Computed values

When interstitial H near the interface of amorphous SiO2 on amorphous InGaZnO4 (1.9 Å into the amorphous InGaZnO4 from interface 2, bonded to 1 O at charge +1, bonded to 1 O at charge -1) is calculated with hybrid DFT (HSE06) (remark: one site in one model; a metastable level; the glass itself may hold the carrier; the H stays a proton, with its electrons on the stack's own atoms; this method missed its lab check), the (0/-1) charge transition level above the a-InGaZnO4 VBM is 2.15 eV, the energy from the 0/-1 transition level up to the amorphous InGaZnO4 CBM is 0.47 eV, the (0/-1) charge transition level above the a-SiO2 VBM is 3.31 eV and the energy from the 0/-1 transition level up to the amorphous SiO2 CBM is 4.16 eV.
We ran hybrid DFT (HSE06) on V_O near the a-Al2O3/a-InGaZnO4 interface (0.7 Å from interface 2 in a-InGaZnO4, coordinated by 1 Al, 1 Ga and 1 In) (remark: one site in one model; one charge is only metastable; not converged with the cell's size; a lower structure may be missing; this method missed its lab check) and found that its (+2/+1) charge transition level above the a-InGaZnO4 VBM is 4.18 eV, its energy from the +2/+1 transition level up to the amorphous InGaZnO4 CBM is -1.56 eV, its (+2/+1) charge transition level above the a-Al2O3 VBM is 4.06 eV and its energy from the +2/+1 transition level up to the amorphous Al2O3 CBM is 1.38 eV.